DFT results

- KNaMg2H2F4 (Cmmm), (110) facet: r2SCAN+rVV10 surface energy 0.73 J/m2
- Cs2SnCl4 (I4/mmm), (110) surface: r2SCAN+rVV10 surface energy 0.11 J/m2
- Er2O2(SO4) (C2/c), (20-1) facet: r²SCAN surface energy 0.83 J/m2
- MgTiON (P4/mmm), (001) facet: r²SCAN surface energy 1.20 J/m2